Calculated properties

We ran r2SCAN on Sc in an interstitial position (Scᵢ) in c-zirconium(IV) nitride (space group I4̄3d) and found that its ΔV on adding one Sc atom is 166.8 Å^3 and its M_tot(host cell + one Sc atom) − M_tot(host cell) is 0.00 Bohr magnetons.